C-doped InAlP2 (P-4m2, 1.4×10²¹ cm⁻³, 12.5% of Al sites substituted), ordered (non-random) alloy, ordered array of neutral dopants, undoped-host r2SCAN cell, site point group Cs, SOC off by TASK on r2SCAN geometries (remark: not checked against measurements; another form is close in energy, and other methods may prefer it; the valence band edge is ill-defined) => calculated center energy of the second-lowest majority-spin in-gap band relative to Ev 2.23 eV, calculated onset of the second-lowest majority-spin impurity band in the band gap above the VBM 1.93 eV, calculated second-lowest majority-spin in-gap impurity band, top above E_VBM 2.43 eV, occupation fraction of the 2nd-lowest majority-spin gap-state band 0.0 %, on-site C contribution to the second-lowest majority-channel impurity band in the forbidden gap 15 %, 2nd-lowest majority-spin in-gap IB weight on C's neighbors 34 %